Formula; Symmetry; Functional; Result
CaHfGa; P4/nmm; HSE; "stiffness matrix element C33 76.63 GPa; stiffness matrix element C44 20.62 GPa; VRH Poisson's ratio 0.273; longitudinal wave velocity of the polycrystalline aggregate 3.775 km/s; polycrystalline shear wave velocity 2.110 km/s; Debye characteristic temperature from elastic data 236.7 K"
In3N2; R-3m, no. 166; HSE06+D3(BJ); "stiffness matrix element C33 263.9 GPa; stiffness matrix element C44 51.43 GPa; VRH Poisson's ratio 0.276"